With HSE06, we obtain for V_C near the interface of SiO2 on the polar faces of 4H-SiC (depth 3.1 Å in 4H-SiC from interface 2, C-face (000-1) 4H-SiC/SiO2, 4-fold Si-coordinated site) (remark: one site in one model; involves a charge that breaks a bond of the interface's own; this method missed its lab check) a transition level above valence band of 4H-SiC (-1/-2) of 2.77 eV and a transition level below conduction band of 4H-SiC (-1/-2) of 0.37 eV.